Task: estimate the r²SCAN result for Sr2Ni2Ge in C2/c.
Answer: plasma frequency ωp 2.31 eV, Fermi-surface rms average of vF 2.63 ×10⁵ m/s, ρλ 26.9 ×10⁻¹⁶ Ω m², minimum plasma energy ħω_p 1.32 eV, ħω_p (max) 3.51 eV and ρλ product along the best axis 12.6 ×10⁻¹⁶ Ω m²

Q: What does r²SCAN give for La12InGa5 in Immm?
A: The E_form is -0.47 eV atom⁻¹.

Task: estimate the r2SCAN+rVV10 result for As₃Rb₅Si in Pnma, #62.
Answer: a-axis electron effective mass 0.80 m_e, effective mass of electrons along the crystallographic b axis 0.95 m_e and conduction-band effective mass along c 1.5 m_e

Task: estimate the r²SCAN result for Zr10Ge6C in P-31m.
Answer: partial DOS of Zr 4d states at EF per eV and Zr atom 0.61, partial DOS of Ge 4s states at EF per eV and Ge atom 0.003, partial DOS of Ge 4p states at EF per eV and Ge atom 0.079 and partial DOS of C 2p states at EF per eV and C atom 0.062

Task: estimate the r²SCAN result for nickel manganese sulfide (NiMn₂S₄) in Fd3̄m, #227.
Answer: B0 77 GPa

Q: What does r2SCAN+U give for zinc cobalt tin oxide (ZnCoSnO₄) in Imma, #74?
A: The electron effective mass for density of states calculations is 0.27 m_e, the conduction-band effective DOS at 300 K is 3.5e+18 cm^-3, the energy offset of the next same-spin conduction band is 1.98 eV, the mh* is 2.1 m_e, the m*_DOS,h is 4.0 m_e and the effective density of states in the valence band at 300 K is 2e+20 cm^-3.

Task: estimate the r2SCAN+U result for O₁₂P₃V₂ in P1̄, #2.
Answer: stiffness coefficient c24 7.7 GPa, stiffness coefficient c25 8.5 GPa, stiffness coefficient c26 -4.9 GPa, stiffness coefficient c34 -1.3 GPa, stiffness coefficient c35 6.8 GPa and stiffness coefficient c36 -3.5 GPa

Q: What does r²SCAN give for thallium silver vanadium oxide (TlAgV₂O₆) in C2/c, #15?
A: The B0 is 45 GPa.

Task: estimate the r²SCAN result for intermetallic Hf₆FeSn₂ in P6̄2m, #189.
Answer: density of states at the Fermi level 0.73 per eV per atom

Task: estimate the r²SCAN result for Dy2Ru2O7 in Fd-3m.
Answer: Vzz at the Ru nucleus -15.6 ×10²¹ V/m², ηQ(Ru) 0.04, magnitude of CQ(Ru) 174 MHz and highest pure quadrupole resonance frequency of ruthenium 52.1 MHz

Task: estimate the r2SCAN+rVV10 result for C₁₄H₁₁BrO₂S in P2₁, #4.
Answer: stiffness coefficient c46 -0.9 GPa

Q: What does r²SCAN give for intermetallic Ca₂Pt₃Sn₅ in Cmc2₁, #36?
A: The average Ca Bader charge is 1.39 e, the average Pt Bader charge is -1.47 e and the average Sn Bader charge is 0.32 e.

Q: What does r2SCAN with spin–orbit coupling give for barium yttrium fluoride (Ba₃Y₂F₁₂) in P4/mbm, #127?
A: The magnitude of the valence-band spin splitting is 0.00 meV, the valence-band spin-splitting strength αv is 0.00 eV Å, the spin splitting of the conduction band is 0.00 meV and the conduction band spin splitting parameter αc is 0.00 eV Å.

Task: estimate the r2SCAN+U result for K3Cu2MnCl9 in P-3m1.
Answer: volume 23.1 A^3/atom

Task: estimate the r2SCAN+rVV10 result for BaLa2PtTe5 in P4/mbm.
Answer: electron effective mass for density of states calculations 0.42 m_e, conduction-band effective DOS at 300 K 6.7e+18 cm^-3, CB1–CB2 separation 0.54 eV, mh* 1.4 m_e, m*_DOS,h 2.4 m_e and effective density of states in the valence band at 300 K 9.5e+19 cm^-3

Q: What does r²SCAN give for YZn2Sn2 in Cmcm?
A: The ρ × λ (worst axis) is 38.1 ×10⁻¹⁶ Ω m².